## amorphous AlOF, reaction Al* + 3 F* + 2 SiCl4(g) → Al vacancy + AlFCl2(g) + 2 SiFCl3(g) at a top Al atom (originally bonded to 4 F and 2 O), in a rebuilt form of the surface, 1.39 nm² cell
HSE06-D3(BJ)//r2SCAN+rVV10 results
remark: r2SCAN+rVV10 missed its lab check on which materials etch; one site of one small amorphous model
overall reaction energy, normalised to the number of atoms removed: 4.72 eV

## the reaction CF2C(O)CC(CF3)O* → CF3C(O)CCO* + CF2* on Ir(211)
RPBE//rev-vdW-DF2 results
remark: not checked against measurements
ΔrE for separately adsorbed species: -0.52 eV